DFT results

- rhombohedral palladium monotelluride in #166, As-on-Te substitution, on 1 of 14 sublattice sites: r2SCAN+rVV10 unit-cell edge length a 3.992 Å, c-axis lattice parameter 19.42 Å, average nearest-neighbor distance at the 3-coordinate dopant site 2.440 Å, ΔV_atom/V_atom -1.365 %
- orthorhombic Ba4SeTe3 in #65, Sb-on-Se substitution, on 1 of 4 sublattice sites: r²SCAN (remark: doubtful) largest atomic spin magnetic moment 0.569 Bohr magnetons
- triclinic AgCu3Si2S2Se4 in #1: r²SCAN mean atomic volume 20 Å3/atom
- Ca2Cu3Ga in P63/mmc, (10-10) surface, 13.8 Å film: HISS DOS near EF (about ±0.2 eV) 0.342 states/eV per atom
- monoclinic SnZrS4 in #8: rVV10 ΔEf -1.0 eV atom⁻¹
- orthorhombic lanthanum yttrium oxide, Ce-on-La substitution, on 1 of 8 sublattice sites: HSE calculated electronic gap between occupied and empty levels 4.053 eV, total spin moment per cell 1 Bohr magnetons, largest atomic spin magnetic moment 0.979 Bohr magnetons
- tetragonal germania in #87, vanadium-on-Ge substitution, 8.33% V substitution: r²SCAN unit-cell edge length a 9.763 Å, c-axis lattice parameter 2.875 Å, average nearest-neighbor distance at the 6-coordinate dopant site 1.926 Å, ΔV_atom/V_atom 0.591 %
- cubic Sn2Ti6O in #225, (111) face, 14.3 Å thick: r²SCAN E_vac − EF 4.3 eV